Compound  Symmetry  Case  Theory  Remark  Result
InGaZnO₄ (IGZO)  P2/m  vacancy–lithium defect pair (V_Zn–Li_Zn), an ordered alloy  PBE0  the host may rearrange around Li_Zn–v_Zn(0)  charge-state transition level (-2/0) referenced to the VBM 2.01 eV
hafnium rhodium iridium arsenide (Hf₂RhIrAs₂)  Pm  arsenic-site vacancy (V_As), site 1b at 0.62 0.5 0.38  DD-RSH-CAM  -  charge-state transition level (0/+1) referenced to the VBM 0.47 eV; charge-state transition level (0/+1) under the CBM 0.01 eV
Bi2OS2  P4/nmm  F on S's site, site 2c at 0.25 0.25 0.81  HSE06  -  charge-state transition level (0/+1) referenced to the VBM 1.28 eV; charge-state transition level (0/+1) under the CBM 0.00 eV
K₃BAs₂  C2/c  substitutional germanium on the arsenic site (Ge_As)  HSE06  further charges may be stable  charge-state transition level (-1/0) referenced to the VBM 1.08 eV; charge-state transition level (-1/0) under the CBM 1.02 eV
BaMg₃(CO₃)₄  R32  barium-site vacancy (V_Ba)  HSE06  further charges may be stable  charge-state transition level (-2/-1) referenced to the VBM 0.91 eV; charge-state transition level (-2/-1) under the CBM 5.90 eV
hafnium titanium oxide (Hf₇TiO₁₆)  P1  substitutional niobium on the hafnium site (Nb_Hf), site 1a at 0.48 0.48 0.5  DD-RSH-CAM  -  charge-state transition level (0/+1) referenced to the VBM 4.49 eV; charge-state transition level (0/+1) under the CBM 1.44 eV
magnesium mercury zinc selenide (Mg₂HgZnSe₄)  I4̄2m  substitutional nitrogen on the selenium site (N_Se)  DD-RSH-CAM  -  charge-state transition level (+1/+2) referenced to the VBM 0.26 eV; charge-state transition level (+1/+2) under the CBM 2.50 eV; charge-state transition level (-1/+1) referenced to the VBM 1.04 eV; charge-state transition level (-1/+1) under the CBM 1.72 eV
zincblende zinc sulphide  F4̄3m  zinc-site vacancy (V_Zn)  r2SCAN with HSE06 band edges  further charges may be stable  charge-state transition level (-2/-1) referenced to the VBM 1.25 eV; charge-state transition level (-2/-1) under the CBM 2.12 eV
Sb₈Se₉S₃  P1̄  selenium-site vacancy (V_Se), site 2i at 0.02 0.31 0.79  DD-RSH-CAM  further charges may be stable  charge-state transition level (0/+2) referenced to the VBM 0.87 eV; charge-state transition level (0/+2) under the CBM 0.57 eV
yttrium bismuth oxide (YBiO₄)  P2/c  interstitial yttrium (Yᵢ)  r2SCAN with HSE06 band edges  -  charge-state transition level (+1/+3) referenced to the VBM 1.96 eV; charge-state transition level (+1/+3) under the CBM 0.20 eV
gallium aluminum phosphide (Ga₃AlP₄)  P4̄3m  phosphorus-site vacancy (V_P)  r2SCAN with HSE06 band edges  further charges may be stable  charge-state transition level (-3/-1) referenced to the VBM 2.01 eV; charge-state transition level (-3/-1) under the CBM 0.28 eV
monoclinic ZrO2  P21/c  Si on Zr's site next to interstitial H  r2SCAN  -  charge-state transition level (-1/+1) referenced to the VBM 2.73 eV
HfO₂ (hafnia)  Pca2₁  zirconium–zirconium defect pair (Zr_Hf–Zr_Hf)  PBE0  -  charge-state transition level (-1/0) referenced to the VBM 5.94 eV
C15H18N2O2S  P-1  C vacancy, site 2i at 0.37 0.86 0.6  r2SCAN+rVV10 with HSE06 band edges  -  charge-state transition level (0/+1) referenced to the VBM 0.04 eV; charge-state transition level (0/+1) under the CBM 3.90 eV
Mg2CdSeS2  Cmc21  interstitial H  HSE06  -  charge-state transition level (-1/+1) referenced to the VBM 2.31 eV; charge-state transition level (-1/+1) under the CBM 1.13 eV
BiAsO₄ (bismuth(III) arsenate)  P2₁/c  interstitial hydrogen atom (Hᵢ)  HSE06  -  charge-state transition level (-1/+1) referenced to the VBM 3.66 eV; charge-state transition level (-1/+1) under the CBM 1.16 eV